DFT results

Compound	System	Functional	Remark	Result
amorphous In-Ga-O with In:Ga = 2:1	O atom (bonded to 3 In; 3.27 Å from the defect) at an O vacancy (charge 0; the missing O was bonded to 1 In and 2 Ga; nearest metals Ga at 1.7 Å, Ga at 2.0 Å, In at 2.4 Å, In at 2.9 Å and Ga at 3.7 Å)	r²SCAN	such values missed their lab check; a learned potential made the glass; it may ionize in a larger cell	oxygen-17 quadrupolar coupling C_Q 5.62 MHz; EFG asymmetry parameter η 0.27
amorphous In-Ga oxide (In:Ga = 1:1)	O atom (bonded to 3 Ga; 3.87 Å from the defect) at interstitial H (charge -1; as H on metal; nearest metals In at 1.8 Å, In at 2.1 Å, Ga at 2.7 Å, In at 3.2 Å and Ga at 3.4 Å)	LAK on r²SCAN geometries	such values missed their lab check; a learned potential made the glass; usually not the lowest form at this charge; includes a lasting rearrangement of the glass	oxygen-17 quadrupolar coupling C_Q 3.42 MHz
In-Ga-Zn oxide (amorphous, 3:2:1 metal atomic ratio)	O atom (bonded to 3 In and 1 Zn at 2.11 to 2.37 Å), sample 4, generated by quenching, no defect introduced	r²SCAN	such values missed their lab check; a learned potential made the glass	oxygen-17 quadrupolar coupling C_Q 5.32 MHz; EFG asymmetry parameter η 0.16
amorphous Ga-Zn-O with Ga:Zn = 1:2	O atom (bonded to 4 Zn; 2.53 Å from the defect) at interstitial H (charge +1; as a hydroxyl; nearest metals Zn at 2.4 Å, Zn at 2.4 Å, Zn at 2.4 Å, Ga at 2.6 Å and Zn at 2.8 Å)	HSE06 on r²SCAN geometries	such values missed their lab check; a learned potential made the glass; includes a lasting rearrangement of the glass	oxygen-17 quadrupolar coupling C_Q -1.35 MHz